Formula  Space group  Case  Functional  Remark  Result  measured
orthorhombic Al₈MoTi₃  Imm2, orthorhombic  Ga_{Al} center (site 5 of 8), with 12.5% gallium  PBE  -  density of states within about 0.4 eV of the Fermi energy 0.550 states/eV per atom  -
tetragonal AlIr₂Ti  P4/mmm, tetragonal  neutral Va_{Ir} center, calculated in a cell of 32 atoms  PBE  -  density of states within about 0.4 eV of the Fermi energy 0.431 states/eV per atom  -
trigonal PtSeTe  P3m1, trigonal  Sb_{Pt} center, with 16.7% antimony  PBE  -  density of states within about 0.4 eV of the Fermi energy 0.360 states/eV per atom  -
NbVO4  F222  -  PBEsol  -  density of states within about 0.4 eV of the Fermi energy 0.526 states/eV per atom; spin polarization around the Fermi energy 85.35 %; maximum local spin moment 1.293 μB  -
tetragonal In₃Sn  I4/mmm, tetragonal  -  PBEsol  doubtful  density of states within about 0.4 eV of the Fermi energy 0.448 states/eV per atom  -
siderite (CFeO₃)  -  -  SCAN  -  density of states within about 0.4 eV of the Fermi energy 0.514 states/eV per atom; spin polarization around the Fermi energy -100 %; maximum local spin moment 3.677 μB  ordered moment = 5 μB (calcite type, for Fe, neutron diffraction)
hexagonal MoS₄Ta  P-6m2, hexagonal  neutral Va_{S} center (next to 3 Ta), calculated in a cell of 24 atoms  PBE+D3(BJ)  -  density of states within about 0.4 eV of the Fermi energy 0.251 states/eV per atom  -
tetragonal Ag₃Al₄  I4/mmm, tetragonal  -  r²SCAN+D3(BJ)-ATM  -  density of states within about 0.4 eV of the Fermi energy 0.287 states/eV per atom  -